Calculated properties

Q: What does PBEsol on HSE06 geometries give for Tc on Mg's site in MgO (Fm-3m) (charge +1, spin 1, about D4h symmetry, nucleus: O with 1 Tc at 2.05 Å and 5 Mg at 2.14 to 2.19 Å, 2.05 Å from the atom with the most spin, mean of 2 alike)?
A: The isotropic hyperfine parameter a for ¹⁷O is -0.08 MHz, the ¹⁷O anisotropic HFCC A_aniso (A∥ = A_iso + 2A_aniso) is 4.48 MHz, the CQ(¹⁷O) is -2.23 MHz and the local spin population from Voronoi analysis is 0.119 electrons.

Task: estimate the LAK on r2SCAN geometries result for an In atom (bonded to 6 O; 3.58 Å from the defect) at an O vacancy with one H 2.3 Å away (charge -1; as H on metal; the missing O was bonded to 1 In, 1 Ga and 1 Zn; the metals nearest to the vacant site are Ga at 1.6 Å, In at 1.8 Å, Zn at 2.6 Å, Zn at 2.9 Å and Ga at 3.4 Å) in amorphous In-Ga-Zn oxide (In:Ga:Zn = 2:1:1) (remark: such values missed their lab check, which had only other elements; a learned potential made the glass; metals trap two of the electrons, and in HSE06 such forms are almost never as stable as charge +1).
Answer: ¹¹⁵In quadrupole coupling C_Q (eQV_zz/h) -132 MHz

Q: What does HSE06 ΔSCF on r2SCAN geometries give for a pair made of an O vacancy defect and Sr at the La position (Vac_O–Sr_La) in hexagonal La2O3 (charge +1, on the O site with 4 La at 2.37 to 2.45 Å, atom: O with 5 La at 2.63 to 2.78 Å and 1 Sr at 2.68 Å, 2.7 Å from the defect) (remark: such values missed their lab check)?
A: The O 1s XPS chemical shift vs. the equivalent site in the defect-free crystal is -0.02 eV and the O 1s core-level binding energy shift relative to the average over O sites in the perfect crystal is -0.28 eV.

Task: estimate the r2SCAN-D4//ωB97X-D3(BJ) result for the reactant complex of the gas-phase protolysis Ta(N(CH3)2)5 + CH3CH(CH3)OH → Ta(CH3CH(CH3)O)(N(CH3)2)4 + HN(CH3)2 (singlet state) (remark: not checked against measurements).
Answer: ΔH_298 with respect to the isolated reactants -32.9 kJ/mol

Task: estimate the r2SCAN on r2SCAN+rVV10 geometries result for a surface O atom (bonded to Sn, and to Si of the adsorbate; accepting an H bond from O; level with the adsorbate-free surface's top heavy atom) beside the adsorbed product of the step O-H* + Si2Cl6 → O-Si(SiCl3)Cl2* + HCl (SiCl3 = trichlorosilyl) on hydroxylated rutile SnO2(110), with 4.7 terminal OH and 4.7 bridging OH per nm² (coverage 0.78 per nm²) (remark: the product may have lower forms).
Answer: atoms-in-molecules (AIM) charge on O in the ground state -1.49 e and final-state partial charge on O from Bader analysis, including the charge of the core hole -0.87 e

Q: What does r2SCAN+rVV10//rev-vdW-DF2 give for CCCHO(a) → CCCO(a) + H(a) on the Rh(100) facet (remark: not checked against measurements)?
A: The energy of reaction with all species adsorbed separately is 0.14 eV.

Task: estimate the DD-PBE0 on HSE06 geometries result for La on Al's site next to Zr on Al's site in α-Al2O3 (R-3c) (charge -1, spin 1, about C1 symmetry, nucleus: O with 2 Al at 1.73 to 1.82 Å, 1 Zr at 2.09 Å and 1 La at 2.40 Å, 2.09 Å from the atom with the most spin).
Answer: isotropic hyperfine parameter a for ¹⁷O 3.34 MHz, ¹⁷O anisotropic HFCC A_aniso (A∥ = A_iso + 2A_aniso) 1.46 MHz, CQ(¹⁷O) -2.07 MHz and local spin population from Voronoi analysis 0.095 electrons

Task: estimate the r²SCAN result for a freestanding 0.37 nm thick membrane with (10-10) surface orientation, made of Si2 Ta1 (P6_222) (5-layer slab, Si-terminated on both sides, outermost Si–Si interlayer spacing 0.66 Å before relaxation, transport along [1-210] at 300 K) (remark: not checked against measurements).
Answer: ballistic conductance per unit width at E − EF = -0.2 eV 2.75 G₀/nm, ballistic conductance per unit width at E − EF = -0.1 eV 2.42 G₀/nm, ballistic conductance per unit width at E − EF = +0.1 eV 2.83 G₀/nm and ballistic conductance per unit width at E − EF = +0.2 eV 2.62 G₀/nm

Task: estimate the HISS result for a normal near-interface Si-Si bond with N introduced at the site in model 2 of the SiO2/Si(001) stack (in the silicon, 1.9 Å away from interface 1) (remark: one site in one model; shallow levels aren't counted; the defect moves or rebonds away from this site).
Answer: stable charge state at the Si VBM 1 e and most stable charge state for a Fermi level at the Si conduction-band edge 0.00 e

Q: What does r²SCAN give for Nb at the Ti position (Nb_Ti) in B2 Ti1 (P6/mmm) (remark: not checked against measurements; may not be converged with the cell's size)?
A: The defect formation energy of dissolved Nb, chemical potentials fixed by bulk Nb and bulk Ti is 0.84 eV.

Q: What does HSE give for Ti on Al's site next to Y on Al's site in wurtzite AlN (P63mc) (charge -1, spin 1, about Cs symmetry, nucleus: N with 2 Al at 1.81 Å, 1 Y at 2.12 Å and 1 Ti at 2.18 Å, 2.18 Å from the atom with the most spin)?
A: The ¹⁴N isotropic hyperfine coupling constant is -2.90 MHz, the nitrogen-14 anisotropic hyperfine parameter (A∥ − a)/2 is -0.52 MHz, the ¹⁴N nuclear quadrupole coupling constant is -1.29 MHz, the asymmetry parameter η is 0.27, the local spin population from Voronoi analysis is 0.054 electrons and the s-orbital spin population in the atom's PAW sphere is -0.002 electrons.

Task: estimate the binary-encounter-Bethe (BEB) theory on G0W0 levels//ωB97X-D3(BJ) result for gaseous MnH2 (name: manganese dihydride) (remark: not checked against measurements).
Answer: Maxwellian electron-impact ionization rate coefficient at Te = 2 eV 2.4e-16 m³/s, Maxwellian electron-impact ionization rate coefficient at Te = 3 eV 1.7e-15 m³/s, Maxwellian electron-impact ionization rate coefficient at Te = 5 eV 9.7e-15 m³/s and Maxwellian electron-impact ionization rate coefficient at Te = 10 eV 4.3e-14 m³/s

Task: estimate the rev-vdW-DF2 result for NH2 adsorbed on Al-terminated D023-ZrAl3(110) (remark: this method missed its lab check).
Answer: formation energy w.r.t. NH3(g) + H2(g) -1.52 eV

Q: What does r2SCAN+rVV10 give for atomic N adsorbed on α-cristobalite SiO2(101) with 4.9 Si-H per nm² (coverage 0.61 per nm²) (remark: at best metastable, as a reacted form is lower in r2SCAN+rVV10; a bond of the surface opens)?
A: The Q_Bader(adsorbate), net is -0.67 e, the vacuum energy level shift on adsorption is 0.01 eV and the absolute value of the Hirshfeld magnetic moment on the adsorbate is 0.69 μB.

Task: estimate the B3LYP-D4/C-PCM result for the first transition state in the aqueous cleavage of the Si-O bond of Si(OH)3-OB(OH)2 (a cluster model of borosilicate glass) by HF2⁻ with NH4⁺ (3 further explicit waters, etchant at 1 mol/L, its parts already together, associative path; at this point: Si-F forms).
Answer: silicon–oxygen separation along the bond to the leaving group 1.666 Å, imaginary frequency magnitude 163 cm⁻¹, Si-F distance (forming bond) 2.192 Å and ∠(forming bond, bond to LG) 177 deg

Q: What does r2SCAN+rVV10 on rescaled rev-vdW-DF2 geometries give for palladium substituting for a single rhodium atom 0.5 Å beneath the silicon-terminated (011) surface of RhSi in the MnP structure (b < a < c setting) (remark: the same calculation in rev-vdW-DF2 missed its lab check on pure metals)?
A: The substitution energy of Pd for Rh relative to bulk Pd and bulk Rh is 0.25 eV and the solute segregation energy (zero at the corresponding site 3.3 Å deep, negative where this site is more stable) is -0.21 eV.

Q: What does r2SCAN ΔSCF give for an In atom (with a share of the trapped electrons; neighbours O at 2.13, 2.23, 2.24, 2.31 and 2.60 Å; nearest metal Ga at 2.76 Å; 2.87 Å from the defect) at an O vacancy holding one H (charge -1; as H on metal; the missing O was bonded to 2 In, 1 Ga and 1 Zn; nearest metals In at 2.1 Å, Zn at 2.1 Å, Ga at 2.3 Å, In at 2.9 Å and Ga at 3.4 Å) in amorphous 2:3:1 indium-gallium-zinc oxide (remark: not checked against measurements; a learned potential made the glass; it may ionize in a larger cell; metals trap two of the electrons, and in HSE06 such forms are almost never as stable as charge +1; without the cell's charged background, about 0.2 eV higher per unit of positive charge)?
A: The ΔEB(In 3d) with respect to the pristine-film In average is -0.44 eV.

Task: estimate the LAK on r2SCAN geometries result for an O atom (bonded to 1 In and 2 Ga; 2.63 Å from the defect) at interstitial H (charge -1; as H on metal; nearest metals Ga at 1.5 Å, In at 2.7 Å, Ga at 2.8 Å, Ga at 3.5 Å and Ga at 3.6 Å) in indium gallium oxide (amorphous, 1 In per 2 Ga) (remark: such values missed their lab check; a learned potential made the glass; usually not the lowest form at this charge; includes a lasting rearrangement of the glass).
Answer: ¹⁷O C_Q 4.45 MHz

Task: estimate the LAK on r2SCAN geometries result for an O atom (neighbours Ga at 1.88 Å (which has 5 O), Zn at 1.88 Å (4 O), Zn at 1.92 Å (4 O); 3.15 Å from the defect) at interstitial H (charge -1; as H on metal; nearest metals Zn at 1.6 Å, Zn at 1.9 Å, Zn at 2.7 Å, Ga at 2.9 Å and Zn at 3.3 Å) in amorphous In-Ga-Zn oxide (In:Ga:Zn = 1:3:6) (remark: such values missed their lab check; a learned potential made the glass; usually not the lowest form at this charge; includes a lasting rearrangement of the glass).
Answer: ¹⁷O C_Q 5.48 MHz and electric field gradient asymmetry parameter 0.10

Q: What does optB88-vdW//rev-vdW-DF2 give for the reaction Mo(CH2CHCH2)Cp(CO)2* → Mo(CH2CHCH2)Cp(CO)* + CO* on Mo(110) precovered with 11.4 H per nm² (1.75 nm² cell) (remark: the same calculation in rev-vdW-DF2 missed its lab check on clean surfaces' barriers; an adsorbed state may be short-lived; the barrier may be far too high, as the top wasn't joined to the reactant; no saddle, as the path falls straight to the products)?
A: The forward barrier on the proposed reaction coordinate, measured from the adsorbed reactant is 0.61 eV.

Task: estimate the r²SCAN result for Ti_Si at the coincidence-site interface between C54 TiSi2(001) and TiN(111) terminated by N (antisite coverage of one per 1.38 nm², surface unit cells matched 7:19, relative rotation 4.2°, -3.1% and -3.6% strain on TiN, a < b < c setting) (remark: this method missed its lab check; an idealized interface, with no sites tried inside the TiN; the fracture surfaces are metastable; the host has moments that may be an artifact; the conductor would break within itself first).
Answer: change in work of separation per antisite atom from the Rice–Wang model, antisite on the TiN fracture surface, negative for embrittlement -1.70 eV and change in the work of separation per unit area, antisite atom on the TiN fracture surface -0.20 J/m^2

Task: estimate the ωB97M-V/SMD//B3LYP-D4 with 12 explicit outer waters result for the complexation reaction [Cr(C2H8N2)(H2O)4]³⁺ + C2H8N2 = [Cr(C2H8N2)2(H2O)2]³⁺ + 2 H2O in water (ligand, in any protonation state: ethylenediamine) (remark: this method missed its lab check; the method's mean absolute error on like measurements is 2.5 log units; a structure keeps a stray imaginary mode).
Answer: log10 of the complex formation constant at 25 °C 10.9 and standard-state reaction Gibbs free energy (25 °C) -62.2 kJ/mol

Task: estimate the optB88-vdW//rev-vdW-DF2 result for SiH2Cl2* → SiH2Cl* + Cl* over RuSi(110) in the CsCl structure type, Ru/Si-terminated, carrying 3.1 PF3/nm² (simulation cell of 0.97 nm² in the surface plane) (remark: not checked against measurements; it may split as it lands).
Answer: energy of reaction with all species adsorbed separately 0.05 eV

Q: What does HSE give for Ca on Zr's site next to a vacancy of O in monoclinic ZrO2 (P21/c) (in its lowest form at each charge) (remark: not checked against measurements)?
A: The lowest principal elastic dipole moment at charge 0 (positive sign: defect expands the lattice) is 5.1 eV, the intermediate eigenvalue of the elastic dipole tensor in charge state 0 (positive for lattice expansion) is 6.6 eV and the largest eigenvalue of the defect force-dipole tensor at charge 0 (positive when the defect expands the lattice) is 7.0 eV.

Task: estimate the PBEsol on r2SCAN geometries result for Ti diffusing by the vacancy mechanism in Al3 Nb1 (I4/mmm) (replacing aluminum, with an aluminum-site vacancy as its partner) (remark: the same calculation in r2SCAN missed its lab check; an upper bound).
Answer: Q at fixed vacancy concentration 1.06 eV

Q: What does ωB97M-V/SMD//B3LYP-D4 with no outer waters give for [Sr(C2O4)(OH)(H2O)5]- in aqueous media (distorted dodecahedral, singlet, ligand bound by 2 carboxyl O; ligand, in any protonation state: oxalate)?
A: The highest occupied MO energy is -9.286 eV, the ε_LUMO (orbital may be diffuse) is 0.518 eV, the gas-to-solution transfer energy (continuum solvent model) is -481.2 kJ/mol and the dipole moment about the center of mass is 22.26 D.

Task: estimate the r²SCAN result for Cl trapped at a vacancy of N in Ti2N (P42/mnm) (Cl next to 6 Ti, including the vacancy's formation, Cl taken from HCl with release of H2, removed N referred to the pure element) (remark: not checked against measurements).
Answer: dissolution energy neglecting zero-point vibrations 5.13 eV and dissolution energy including zero-point vibrational energy 5.15 eV

Task: estimate the r²SCAN result for Cr on Zr's site in HfZrO4 (Cmmm).
Answer: minimum Cr–O interatomic distance in charge state +2 1.74 Å, Δr(Cr) from the lattice site, q = +2 0.24 Å, minimum Cr–O interatomic distance in charge state -2 2.10 Å and Δr(Cr) from the lattice site, q = -2 0.00 Å

Task: estimate the rev-vdW-DF2//r2SCAN+rVV10 result for the etch step (*N)Si(OH)3 + H2O(g) → *NH + Si(OH)4(g) (H2O breaking the last Si-N back bond; once the site has reacted with 2 H2O) on amorphous Si3N4 with NH2 and NH surface densities of 4.3 and 4.3 nm⁻² (Si site with initial Si-O bond lengths of 1.63, 1.64 and 1.64 Å and Si-N of 1.71 Å, cleavage of the 1.71 Å bond, 1.16 nm² surface cell) (remark: not checked against measurements; its edge-sharing tetrahedra may be unusually reactive; one patch of a glass that a learned potential made; one site of one small amorphous model; the surface is metastable, as it has a lower form).
Answer: E(separated products) − E(separated reactants) 0.57 eV, reaction energy from separated reactants to adsorbed products -0.05 eV and E_des of the gaseous product 0.63 eV

Q: What does ωB97M-V/SMD//B3LYP-D4 give for the third transition state in the aqueous cleavage of the Si-P bond of Si(OH)3-PH2 (a cluster model of phosphorus-doped silicon) by HF2⁻ (3 further explicit waters, etchant at 1 mol/L, associative path; at this point: H transfer)?
A: The charge of the central Si in Knizia's intrinsic atomic orbital scheme is 1.97 e and the partial charge on the leaving phosphorus from intrinsic atomic orbital analysis is -0.48 e.

Q: What does LAK on r2SCAN geometries give for a Zn atom (bonded to 4 O; 3.78 Å from the defect) at an O vacancy holding two H (charge 0; as two H on metals; the missing O was bonded to 3 In and 1 Zn; nearest metals In at 2.0 Å, Zn at 2.3 Å, In at 2.5 Å, In at 2.5 Å and Zn at 2.6 Å) in amorphous 2:1:3 indium-gallium-zinc oxide (remark: such values missed their lab check; a learned potential made the glass)?
A: The ⁶⁷Zn C_Q is -17.3 MHz.

Q: What does r²SCAN give for magnesium at the coincidence interface joining Rh(111) to bcc Ta(110) (in place of the most compressed Rh, solute density 1 per 0.75 nm², commensurate at 6:5 surface cells, rotated through 19.5°, Ta lattice strained by -0.4% and -2.4%) (remark: not checked against measurements; an idealized interface, with no sites tried inside the Ta)?
A: The solute segregation energy, referenced to a substitutional site in bulk Rh (negative values favour segregation) is 0.03 eV.